Simulation summary

| Crystal | System | Method | Remark | Reverse reaction barrier with respect to separately adsorbed products [eV] |
|---|---|---|---|---|
| chlorine-assisted abstraction NH3* + Cl* → NH2* + HCl* on Mo(110) precovered with 8.9 Cl per nm² | surface cell area 1.12 nm² | rev-vdW-DF2 | this method missed its lab check on clean surfaces' barriers; the barrier may be too high, as the path starts above the reactants' lowest state; the layer rearranges into a higher form than its reference, and a lower one may exist | 0.48 |